First-principles data

Formula & Case & Method & Remark & ¹¹⁵In Fermi contact hyperfine coupling [MHz] & Principal ¹¹⁵In hyperfine coupling constant of least magnitude [MHz] & ¹¹⁵In hyperfine coupling tensor principal component (intermediate in magnitude) [MHz] & A$_{max}$(¹¹⁵In) (hyperfine principal value of largest magnitude) [MHz] \\
\hline
amorphous oxide of In and Zn in the atomic ratio 1:2 & In atom (neighbours O at 2.07, 2.08, 2.13 and 2.23 Å; nearest metal In at 2.86 Å; 4.76 Å from the defect) at an O vacancy (charge +1; the missing O was bonded to 2 In and 2 Zn; nearest metals Zn at 2.1 Å, Zn at 2.2 Å, In at 2.3 Å, In at 2.6 Å and Zn at 3.3 Å) & HSE06 on r2SCAN geometries & not checked against measurements; a learned potential made the glass; it may ionize in a larger cell; this method's Ga and In couplings were 30 to 70% too small in two measured radicals; the isotropic part lacks core polarization; this form is never the stable one in HSE06 & 1834 & 1771 & 1777 & 1954 \\
amorphous-phase InGaZnO$_4$ & In atom (neighbours O at 2.07, 2.11, 2.12, 2.15 and 2.24 Å; nearest metal Zn at 3.02 Å; 4.77 Å from the defect) at an O vacancy (charge +1; the missing O was bonded to 1 In and 3 Ga; nearest metals Ga at 2.0 Å, Ga at 2.3 Å, Ga at 2.4 Å, In at 2.5 Å and Ga at 3.7 Å) & LAK on r2SCAN geometries & not checked against measurements; a learned potential made the glass; it may ionize in a larger cell; the isotropic part lacks core polarization; this form is never the stable one in HSE06 & 264 & 261 & 262 & 269 \\
amorphous In2O3 & In atom (neighbours O at 2.11, 2.13, 2.14, 2.14 and 2.25 Å; nearest metal In at 3.18 Å; 2.17 Å from the defect) at an O vacancy (charge +1; the missing O was bonded to 4 In; nearest metals In at 1.9 Å, In at 2.2 Å, In at 2.2 Å, In at 2.7 Å and In at 4.0 Å) & r2SCAN & not checked against measurements; a learned potential made the glass; it may ionize in a larger cell; this method's Ga and In couplings were 30 to 70% too small in two measured radicals; the isotropic part lacks core polarization; this form is never the stable one in HSE06 & 183 & 174 & 176 & 201 \\
amorphous oxide of In and Zn in the atomic ratio 1:3 & In atom (neighbours O at 2.04, 2.04, 2.11 and 2.22 Å; nearest metal Zn at 2.96 Å; 2.32 Å from the defect) at an O vacancy (charge +1; the missing O was bonded to 2 In and 1 Zn; nearest metals Zn at 1.8 Å, In at 2.2 Å, In at 2.3 Å, Zn at 3.2 Å and Zn at 3.3 Å) & r2SCAN & not checked against measurements; a learned potential made the glass; it may ionize in a larger cell; this method's Ga and In couplings were 30 to 70% too small in two measured radicals; the isotropic part lacks core polarization; this form is never the stable one in HSE06 & 160 & 151 & 152 & 177 \\
amorphous mixed oxide of indium, gallium and zinc in the atomic proportions 1:4:1 & In atom (neighbours O at 2.15, 2.16, 2.17, 2.23, 2.26 and 2.34 Å; nearest metal Ga at 3.10 Å; 4.9 Å from the defect) at an O vacancy holding one H (charge 0; as H on metal; the missing O was bonded to 2 Ga and 1 Zn; nearest metals Ga at 1.7 Å, Ga at 2.0 Å, Zn at 2.2 Å, Ga at 3.3 Å and Ga at 3.3 Å) & r2SCAN & not checked against measurements; a learned potential made the glass; it may ionize in a larger cell; this method's Ga and In couplings were 30 to 70% too small in two measured radicals; the isotropic part lacks core polarization; this form is never the stable one in HSE06 & 313 & 310 & 311 & 319 \\
amorphous In-Ga-Zn oxide (In:Ga:Zn = 2:1:3) & In atom (neighbours O at 2.12, 2.12, 2.25, 2.27, 2.30 and 2.31 Å; nearest metal Zn at 3.10 Å; 5.13 Å from the defect) at an O vacancy (charge +1; the missing O was bonded to 1 In, 1 Ga and 1 Zn; nearest metals Ga at 2.0 Å, Zn at 2.2 Å, In at 2.3 Å, In at 2.9 Å and Zn at 3.2 Å) & LAK on r2SCAN geometries & not checked against measurements; a learned potential made the glass; the isotropic part lacks core polarization; this form is never the stable one in HSE06 & 104 & 101 & 101 & 108 \\
amorphous In-Ga-Zn oxide (In:Ga:Zn = 2:1:1) & In atom (neighbours O at 2.13, 2.13, 2.17, 2.17 and 2.21 Å; nearest metal Ga at 3.00 Å; 2.38 Å from the defect) at an O vacancy (charge +1; the missing O was bonded to 2 In and 2 Zn; nearest metals Zn at 1.9 Å, Zn at 2.0 Å, In at 2.4 Å, In at 2.5 Å and Ga at 3.3 Å) & r2SCAN & not checked against measurements; a learned potential made the glass; it may ionize in a larger cell; this method's Ga and In couplings were 30 to 70% too small in two measured radicals; the isotropic part lacks core polarization; this form is never the stable one in HSE06 & 468 & 454 & 456 & 494 \\
amorphous mixed oxide of indium, gallium and zinc in the atomic proportions 3:1:2 & In atom (neighbours O at 2.07, 2.15, 2.16, 2.20 and 2.23 Å; nearest metal Zn at 3.23 Å; 4.2 Å from the defect) at interstitial H (charge 0; as H on metal; nearest metals Zn at 1.7 Å, In at 1.9 Å, In at 2.8 Å, Zn at 2.9 Å and Zn at 3.0 Å) & r2SCAN & a learned potential made the glass; the structure isn't a minimum in HSE06; this method's Ga and In couplings were 30 to 70% too small in two measured radicals; the isotropic part lacks core polarization; this form is never the stable one in HSE06 & -103 & -100 & -103 & -106 \\